{"formula": "CaAu4Sn", "sg": "F-43m, No. 216", "xc": "WC", "remark": "doubtful: it includes the strain energy of another functional's geometry", "energy of formation [eV/atom]": -0.43}
{"formula": "AgInP2SeS5", "sg": "P1, No. 1", "xc": "B1WC", "theoretical smallest direct gap [eV]": 2.513}
{"formula": "Te2Se", "sg": "R3m, No. 160", "case": "biaxial ε_∥ = -2.4%, (0001) plane", "xc": "HSE06+D3", "theoretical smallest direct gap [eV]": 1.135}
{"formula": "Ga2Al2B3As7", "sg": "R3m, No. 160", "case": "biaxial ε_∥ = +3%, (0001) plane", "xc": "HSE06 hybrid DFT", "lattice constant a [Å]": 3.845, "lattice constant c [Å]": 64.46, "density [g/cm³]": 4.528, "mean distance to the nearest neighbour [Å]": 2.248, "shortest distance from As to its first shell of neighbours [Å]": 2.060, "longest distance from As to its first shell of neighbours [Å]": 2.464}
{"formula": "V3Cr2C2N3", "sg": "R3m, No. 160", "xc": "rSCAN", "net moment [μB/atom]": 0.68}
{"formula": "Sc3CoIn", "sg": "P6_3/mmc, No. 194", "case": "under uniaxial strain of -0.8% in the [1-100] direction", "xc": "GGA-PBEsol", "theoretical band gap [eV]": 0.00}
{"formula": "Mg2HgSSe2", "sg": "Cmc2_1, No. 36", "xc": "MACE-MPA-0 (machine-learned potential)", "bulk modulus [GPa]": 46}
{"formula": "Al6S2OSe6", "sg": "Imm2, No. 44", "xc": "HSE06 hybrid DFT", "volume [Å³/atom]": 24.1}
{"formula": "CaV2O6", "sg": "P4/mmm", "xc": "GGA-PBEsol", "theoretical band gap [eV]": 0.00}
{"formula": "MoFe3", "sg": "Pmmn, No. 59", "xc": "SevenNet-0 (machine-learned potential)", "remark": "without LO-TO splitting", "top optical phonon [cm-1]": 268}
{"formula": "Pd2BiTe3", "sg": "P-3m1", "xc": "PET-OMat-S (machine-learned potential)", "elastic constant C44 [GPa]": 24.29, "Poisson's ratio (Hill average)": 0.337, "longitudinal speed of sound in a polycrystal [km/s]": 2.982, "transverse speed of sound in a polycrystal [km/s]": 1.479, "elastic Debye temperature [K]": 166.3}
{"formula": "RbBeP", "sg": "P6_3/mmc, No. 194", "xc": "optPBE-vdW", "hole mass (harmonic mean over directions) [m_e]": 0.424}
{"formula": "Ba2ScC4", "sg": "I4/mmm, No. 139", "xc": "GGA-PBEsol", "energy of formation [eV/atom]": 1.40}
{"formula": "Co8InSiAl6", "sg": "Fmmm, No. 69", "case": "moments aligned ferromagnetically", "xc": "mBEEF", "net moment [μB/atom]": 0.19}
{"formula": "Ti7Mn2", "sg": "C2/m, No. 12", "xc": "TM", "density of states within about 0.2 eV of the Fermi level [states/eV per atom]": 0.984}
{"formula": "BiSb3As4Se4", "sg": "Cm, No. 8", "xc": "r2SCAN+D3(BJ)", "energy of formation [eV/atom]": -0.11}
{"formula": "AgSc2CSn", "sg": "P4/mmm, No. 123", "case": "at the lattice parameters of MgSc2CSn", "xc": "GGA-PBEsol", "bulk modulus [GPa]": 101}
{"formula": "Li4PtO4", "sg": "I4/m, No. 87", "xc": "HSE06 hybrid DFT", "remark": "doubtful: it relaxed to a cell whose proportions differ from the given one's by over 8%", "volume [Å³/atom]": 10.2}
{"formula": "C4MnNS5", "sg": "C2/c, No. 15", "case": "under an applied pressure of 1 GPa", "xc": "HSE06 hybrid DFT", "theoretical band gap [eV]": 1.74}
{"formula": "NbCo3NiAg", "sg": "Cm, No. 8", "case": "Cm ordered phase, 42% dissimilar pairs", "xc": "GGA-PBEsol", "energy of formation [eV/atom]": -0.05}
{"formula": "CoPtPdCu", "sg": "P4mm", "case": "spins up-up-down", "xc": "AM05", "net moment [μB/atom]": 0.24}
{"formula": "PbFI", "case": "free-standing 2D crystal, in-plane uniaxial ε = +1%, ⊥ shortest lattice translation", "xc": "GGA-PBEsol", "lowest optical phonon at the zone centre (negative if imaginary) [cm⁻¹]": 37.54}
{"formula": "Cu5SnSi", "sg": "P4/mmm", "case": "-3% uniaxial strain along [110], other dimensions held", "xc": "PET-OMat-S (machine-learned potential)", "energy relative to the unstrained cell [meV/atom]": 6.189, "uniaxial stress, positive in tension [GPa]": -4.905}
{"formula": "Nb3Ga2", "sg": "P4/mbm, No. 127", "case": "at the lattice parameters of Hf3Ga2", "xc": "r2SCAN meta-GGA", "mean distance to the nearest neighbour [Å]": 2.695, "mean distance from the Nb site to its first shell of neighbours [Å]": 3.018}